Simulation summary

CsTlVS$_3$ (cesium thallium vanadium sulfide) (P$\bar{1}$, triclinic) was studied in r2SCAN + SOC, where its r2SCAN gap with the coupling equals 0.77 eV.
Within r2SCAN + SOC, H$_6$O$_{10}$Rb$_2$STe (P2$_1$/c, monoclinic) is found to have a r2SCAN gap with the coupling of 4.28 eV.
Within r2SCAN + SOC, NaLiMgF$_4$ (sodium lithium magnesium fluoride) (Imma, orthorhombic) is found to have a r2SCAN gap with the coupling of 7.40 eV.
Pb$_2$HgI$_4$ (lead mercury iodide) (R$\bar{3}$m, rhombohedral) was studied in r2SCAN + SOC, where its r2SCAN gap with the coupling equals 1.46 eV.